{"formula": "zircon (ZrSiO4)", "case": "interstitial germanium diffusion, path: the lowest for long-range travel along one line, charge +4", "xc": "r²SCAN", "remark": "depends on the cell's size; a rival form or path lies close; not checked against measurements", "migration barrier at a hydrostatic volume change of -1.5% [eV]": 1.119, "migration barrier at a hydrostatic volume change of +1.5% [eV]": 1.241, "migration barrier at -2% biaxial strain in the (001) plane [eV]": 1.171, "migration barrier at +2% biaxial strain in the (001) plane [eV]": 1.175, "migration barrier at -1% strain under uniaxial stress along [100] in the most favourable orientation [eV]": 1.104, "migration barrier at +1% strain under uniaxial stress along [100] in the most favourable orientation [eV]": 1.097}